Simulation summary

r2SCAN predicts that monoclinic Zr3N4 in C2/m (species: Cr) has an energy given off on taking up solid Cr of 0.87 eV per Cr atom and a first-step chromium uptake by weight of starting material of 5.5 %.